Computed values

We ran r²SCAN on HSE06 geometries on a pair made of a vacant O site and a Si substitutional on Zr in monoclinic zirconium oxide (charge -1, spin 1/2, on the O site with 3 Zr at a mean 2.09 Å, about C1 symmetry, nucleus: Zr with 7 O at 2.04 to 2.29 Å, 3.41 Å from the atom with the most spin) (remark: the isotropic part is numerically unsure by about 3 MHz; the isotropic part lacks core polarization; in a test radical the isotropic part was over 25% off the all-electron value) and found that its isotropic component of the ⁹¹Zr hyperfine tensor is -8.34 MHz.